DFT results

1. delafossite AgInO2 (space group R-3m, #166): SevenNet-0 (machine-learned potential) lowest zone-center optical phonon frequency (negative if imaginary) 70.97 1/cm
2. ordered Ta0.4Nb0.6P (space group R-3m, #166): PET-OMAD-S (machine-learned potential) lowest zone-center optical phonon frequency (negative if imaginary) -52.85 1/cm
3. BiMg3Sb (space group P3m1, #156), +1.6% biaxial strain in the (0001) plane: PBE+D3(BJ) lowest zone-center optical phonon frequency (negative if imaginary) 62.64 1/cm
4. GaTe, sheet, +1% uniaxial strain in its plane, at right angles to a shortest lattice vector: PBEsol+D3(BJ) lowest zone-center optical phonon frequency (negative if imaginary) 40.19 1/cm
5. cubic antiperovskite Ca3OPb: revPBE+D3(BJ) lowest zone-center optical phonon frequency (negative if imaginary) 107.3 1/cm
6. Co3Fe2Mn2Pt7 (space group P4mm, #99): SevenNet-0 (machine-learned potential) lowest zone-center optical phonon frequency (negative if imaginary) 26.95 1/cm
7. open-framework Si (Si24): SCC-DFTB (tight binding) lowest zone-center optical phonon frequency (negative if imaginary) 62.30 1/cm
8. wurtzite GaN: DFT (PBEsol) lowest zone-center optical phonon frequency (negative if imaginary) 137.9 1/cm, ⟨ε∞⟩ 5.847, polarization-averaged long-wavelength refractive index 2.418 [experiment: electronic permittivity = 5.47 (from refractive index squared), refractive index = 2.4 (wurtzite, at 555 nm, 300 K)]
9. ordered InP0.5Sb0.5 (space group R3m, #160), on the lattice of In2PAs: DFT (PBE) (remark: doubtful: differences from other cells or methods may come from unequal k-meshes, smearings or other settings) lowest zone-center optical phonon frequency (negative if imaginary) 25.86 1/cm
10. GaLiO2 (space group P4/mmm, #123), -1.6% uniaxial strain along [001]: SevenNet-l3i5+D3(BJ) (machine-learned potential) lowest zone-center optical phonon frequency (negative if imaginary) 54.60 1/cm
11. AsGaIn2Sb2 (space group Imm2, #44): PET-OMat-S (machine-learned potential) lowest zone-center optical phonon frequency (negative if imaginary) 41.89 1/cm
12. Mg4SSeTe2 (space group P-42m, #111), +0.5% biaxial strain in the (001) plane: DFT (PBEsol) lowest zone-center optical phonon frequency (negative if imaginary) 55.64 1/cm, ⟨ε∞⟩ 5.143, polarization-averaged long-wavelength refractive index 2.268
13. CsF6KRu (space group F-43m, #216): CHGNet 0.3.0 (machine-learned potential) lowest zone-center optical phonon frequency (negative if imaginary) -37.27 1/cm
14. Br2HMgRb (space group Pmmm, #47): MACE-MPA-0 (machine-learned potential) lowest zone-center optical phonon frequency (negative if imaginary) 69.41 1/cm
15. LiAsNF (space group R3m): SevenNet-0+D3(BJ) (machine-learned potential) (remark: doubtful: it relaxed to a cell whose proportions differ from the given one's by over 8%) lowest zone-center optical phonon frequency (negative if imaginary) 24.47 1/cm
16. SiGe (space group P3m1): Tersoff (force field) lowest zone-center optical phonon frequency (negative if imaginary) 86.00 1/cm
17. ordered In0.5Ga0.5N (space group P3m1, #156), -1% biaxial strain in the (0001) plane: GFN1-xTB (tight binding) lowest zone-center optical phonon frequency (negative if imaginary) 78.87 1/cm
18. FePtNi2 (space group Pmma): PET-OMat-S (machine-learned potential) lowest zone-center optical phonon frequency (negative if imaginary) 92.49 1/cm
19. chalcopyrite BeN2Si, +1.6% uniaxial strain along [001], other dimensions held: DFT (PBEsol) lowest zone-center optical phonon frequency (negative if imaginary) 429.8 1/cm, ⟨ε∞⟩ 4.634, polarization-averaged long-wavelength refractive index 2.153, Δn (ne − no) 0.016
20. Al3P2As (space group P3m1), +0.75% uniaxial strain along [0001]: DFT-LDA lowest zone-center optical phonon frequency (negative if imaginary) 78.87 1/cm
21. Co2FeMg (space group Fm-3m): SevenNet-0 (machine-learned potential) lowest zone-center optical phonon frequency (negative if imaginary) 180.9 1/cm
22. ordered Ta0.5Nb0.5P (space group Imm2, #44), +2.4% biaxial strain in the (010) plane, other dimensions held: DFT (PBE) lowest zone-center optical phonon frequency (negative if imaginary) 147.5 1/cm
23. HfTe3, two-dimensional structure: MACE-MPA-0 (machine-learned potential) lowest zone-center optical phonon frequency (negative if imaginary) 27.33 1/cm
24. Ge2Ru2Th (space group I4/mmm, #139), +0.8% uniaxial strain along [110]: DFT (PBEsol) lowest zone-center optical phonon frequency (negative if imaginary) 89.24 1/cm